Simulation summary

CsTbZnSe3 in Cmcm, lithium incorporated on the zinc sublattice, defect formation energy minimized over growth conditions by r2SCAN+rVV10 with HSE06 band edges (remark: further charges may be stable) -> formation energy with Fermi level in mid gap -0.45 eV
Cu3Ta7O19 in P6_3/m, oxygen vacancy, Wyckoff position 4e (0, 0, 0.16), at the chemical potential limit most favorable to the defect by r2SCAN with HSE06 band edges (remark: further charges may be stable) -> formation energy with Fermi level at valence band top (charge +2) -0.08 eV, formation energy with Fermi level at valence band top (charge +1) 1.42 eV, formation energy with Fermi level at valence band top (charge 0) 3.19 eV